When Mg16Ti3Si5O32 [Pm] is calculated with r2SCANh, the density is 3.32 g/cm³ and the energy above competing phases is 35 meV/atom. As measured, TaN (P6/mmm) has a density of 14.34 g/cm³ (B35 type). As measured, TaN (hexagonal, P-62m) has a cohesive energy of 7.8 eV per atom (atomization enthalpy at 298 K, thermochemical cycle). When TaN [P6/mmm] is calculated with PBE, the density is 13.86 g/cm³, the cohesive energy is 7.42 eV/atom and the states at Fermi level is 0.13 per eV per atom. When SrGe2S5 [C2] is calculated with r2SCAN, the density is 3.32 g/cm³ and the cohesive energy is 3.92 eV/atom. When NbCoI6 [Pc, #7] is calculated with r2SCAN+U+rVV10, the density is 5.06 g/cm³ and the energy above competing phases is 33 meV/atom. We ran r2SCAN on Rh2KTe2 [I4/mmm, #139] and found that its density is 6.58 g/cm³, its cohesive energy is 3.78 eV/atom and its states at Fermi level is 0.75 per eV per atom. We ran r2SCAN on ZnLi2Si4 [I-4, #82] and found that its density is 2.78 g/cm³, its energy above competing phases is 75 meV/atom and its cohesive energy is 3.44 eV/atom. When Ni3Ti3SiP2 [P-62m, #189] is calculated with r2SCAN, the density is 6.05 g/cm³, the cohesive energy is 5.42 eV/atom and the states at Fermi level is 0.65 per eV per atom. When PtRhAs [Pnma, #62] is calculated with r2SCAN, the density is 13.26 g/cm³, the cohesive energy is 4.94 eV/atom and the states at Fermi level is 0.28 per eV per atom. When YBiO2Br2 [P4mm] is calculated with r2SCAN+rVV10, the density is 6.64 g/cm³, the energy above competing phases is 4 meV/atom and the cohesive energy is 4.84 eV/atom. We ran r2SCAN+rVV10 on Be3AgS4 [P-4m2, #115] and found that its density is 3.42 g/cm³, its cohesive energy is 4.26 eV/atom and its states at Fermi level is 0.21 per eV per atom. Experimentally, LaMnO3 (R-3c) has a density of 6.785 g/cm³ (trigonal R-3c, polycrystal, XRD Rietveld). Experimentally, LaMnO3 (perovskite, Pnma) has a cohesive energy of 6.084 eV per atom. When LaMnO3 [R-3c] is calculated with PBE, the density is 6.59 g/cm³, the energy above competing phases is 5 meV/atom, the cohesive energy is 6.11 eV/atom and the states at Fermi level is 0.12 per eV per atom. When PtTeCl [P-1, #2] (no spin) is calculated with r2SCAN+D4, the density is 7.84 g/cm³. We ran r2SCAN+U on CoBeTe2O6 [P21, #4] and found that its density is 5.17 g/cm³ and its energy above competing phases is 79 meV/atom. We ran PBE on WTaC [P4/mmm, #123] and found that its density is 16.09 g/cm³, its energy above competing phases is 31 meV/atom, its cohesive energy is 8.51 eV/atom and its states at Fermi level is 0.36 per eV per atom. In the lab, SnTl2S3 (C2/m) shows a density of 6.27 g/cm³ (monoclinic). When SnTl2S3 [C2/m, #12] is calculated with r2SCAN+rVV10, the density is 6.50 g/cm³ and the cohesive energy is 3.39 eV/atom. When TiNiAl [P63/mmc] is calculated with r2SCAN, the density is 5.33 g/cm³, the energy above competing phases is 78 meV/atom, the cohesive energy is 4.81 eV/atom and the states at Fermi level is 0.50 per eV per atom. We ran r2SCAN on Bi4Pd3CsSb [P6mm, #183] (no spin) and found that its density is 8.47 g/cm³, its cohesive energy is 3.06 eV/atom and its states at Fermi level is 0.243 per eV per atom. We ran r2SCAN+U on GaCo2Li3O6 [P-3m1, #164] and found that its density is 5.12 g/cm³ and its energy above competing phases is 19 meV/atom. When GaFe2Sc [Fm-3m, #225] is calculated with PBE, the density is 6.82 g/cm³, the energy above competing phases is 211 meV/atom, the cohesive energy is 4.27 eV/atom and the states at Fermi level is 1.41 per eV per atom. We ran r2SCAN on ZnRh3Ba2P4 [C222, #21] and found that its density is 6.38 g/cm³, its cohesive energy is 4.47 eV/atom and its states at Fermi level is 0.634 per eV per atom. When MgEu [Pm-3m, #221] is calculated with r2SCAN, the density is 4.50 g/cm³, the energy above competing phases is -11 meV/atom, the cohesive energy is 2.05 eV/atom and the states at Fermi level is 0.75 per eV per atom. When Hg3Sr [P63/mmc, #194] is calculated with PBE, the density is 10.11 g/cm³, the energy above competing phases is -35 meV/atom, the cohesive energy is 0.96 eV/atom and the states at Fermi level is 0.58 per eV per atom. Experimentally, EuS (Fm-3m) has a density of 5.7 g/cm³ (cubic) and a cohesive energy of 204.8 kcal/mol (298 K). We ran r2SCAN+rVV10 on rock-salt EuS and found that its density is 6.15 g/cm³, its energy above competing phases is -527 meV/atom, its cohesive energy is 5.23 eV/atom and its states at Fermi level is 0.38 per eV per atom. In the lab, CuLa2O4 (Cmce) shows a density of 7.03 g/cm³ (single crystal, annealed in N2). We ran r2SCAN on T-CuLa2O4 [I4/mmm, #139] and found that its density is 7.14 g/cm³, its energy above competing phases is 29 meV/atom and its cohesive energy is 6.15 eV/atom. We ran r2SCAN on Zr2OsPt [Amm2] and found that its density is 12.67 g/cm³, its energy above competing phases is 159 meV/atom, its cohesive energy is 7.05 eV/atom and its states at Fermi level is 0.73 per eV per atom. When ClO2F [P21/c] is calculated with r2SCAN+rVV10, the density is 2.38 g/cm³ and the cohesive energy is 2.29 eV/atom. We ran rev-vdW-DF2 on LiErS2 [R-3m] and found that its density is 5.05 g/cm³ and its energy above competing phases is -56 meV/atom. We ran r2SCAN on AlScSi [Cmcm, #63] and found that its density is 3.18 g/cm³, its energy above competing phases is 147 meV/atom, its cohesive energy is 4.57 eV/atom and its states at Fermi level is 0.35 per eV per atom. When VNbP [Pnma, #62] is calculated with PBE, the density is 6.88 g/cm³, the energy above competing phases is -83 meV/atom, the cohesive energy is 6.20 eV/atom and the states at Fermi level is 0.67 per eV per atom. When Ru4ScSi3 [P4/mmm, #123] is calculated with r2SCAN, the density is 8.44 g/cm³, the cohesive energy is 6.17 eV/atom and the states at Fermi level is 0.17 per eV per atom. We ran PBE on HfCuCsS3 [Cmcm, #63] and found that its density is 5.38 g/cm³, its energy above competing phases is -61 meV/atom and its cohesive energy is 4.59 eV/atom. When GaGdCl [P-3m1, #164] is calculated with r2SCAN+rVV10, the density is 5.96 g/cm³, the energy above competing phases is 1 meV/atom, the cohesive energy is 4.49 eV/atom and the states at Fermi level is 0.08 per eV per atom.